DFT results

Calculations on thermal ALD of NiSi2 on Si-terminated NiSi2(111) using NiCl2, SiH4 and H2 in sequence (doses: 10 Pa for 2 s then 100 Pa for 10 s then 100 Pa for 10 s, with 5 s purges) with a mean-field microkinetic model on optB88-vdW//rev-vdW-DF2 (worse than guessing on published processes) (remark: this model missed its lab check; growth from the precursor alone may be false; some by-products' volatility is assumed; saturation is unsure, as dense layers rebuild the surface; self-limited growth, off the film's composition; the amount may depend on the film's assumed reach) yield a net Ni growth per cycle (400 °C) of 12 atoms/nm² and a net Si growth per cycle (400 °C) of 5.8 atoms/nm².
Calculations on thermal ALD of Ni2Si on Ni-terminated δ-Ni2Si(100) (axes b < a < c) from Ni(CO)4, then Si2Cl6, then H2 (doses: 10 Pa for 2 s then 100 Pa for 10 s then 100 Pa for 10 s, with 5 s purges) with a mean-field microkinetic model on rev-vdW-DF2 (worse than guessing on published processes) (remark: this model missed its lab check; growth from the precursor alone may be false; the model has no sink for the precursor's carbon, so any that stays limits growth; unlimited, CVD-like growth from an endless supply of gas, off the film's composition, with solid C favoured) yield a net Ni growth per cycle (100 °C) of 1900 atoms/nm², a net Si growth per cycle (100 °C) of 0.042 atoms/nm², a net Ni growth per cycle (200 °C) of 57000 atoms/nm², a net Si growth per cycle (200 °C) of 0.72 atoms/nm², a net Ni growth per cycle (300 °C) of 170000 atoms/nm² and a net Si growth per cycle (300 °C) of 1.9 atoms/nm².
Calculations on thermal ALD of NiSi on Ni/Si-terminated NiSi(111) from Ni(acac)2, then SiH2Cl2 (doses: 10 Pa for 2 s then 100 Pa for 10 s, with 5 s purges, acac: acetylacetonate) with a mean-field microkinetic model on optB88-vdW//rev-vdW-DF2 (worse than guessing on published processes) (remark: this model missed its lab check; growth from the precursor alone may be false; the model has no sink for the precursor's carbon, so any that stays limits growth; some by-products' volatility is assumed; saturation is unsure, as dense layers rebuild the surface; no growth of NiSi, with solid SiO2 favoured; that may be false, as this functional puts deposition too far uphill) yield a net Ni growth per cycle (100 °C) of 0.00 atoms/nm² and a net Si growth per cycle (100 °C) of 0.00 atoms/nm².